DFT results

a bcc Nb (110)/tetragonal CuGaS2 (101) stack was studied in r2SCAN+rVV10 with HSE06 band edges (remark: this method failed a lab check: a barrier's change between two metals on one substrate), where its Schottky barrier to the conduction band equals 0.645 eV and its Schottky barrier to the valence band equals 1.54 eV.
Within r2SCAN+rVV10 with HSE06 band edges, a fcc Pd (100)/pyrochlore La2Sn2O7 (100) stack (remark: this method failed a lab check: a barrier's change between two metals on one substrate) is found to have a Schottky barrier to the conduction band of 3.14 eV and a Schottky barrier to the valence band of 1.30 eV.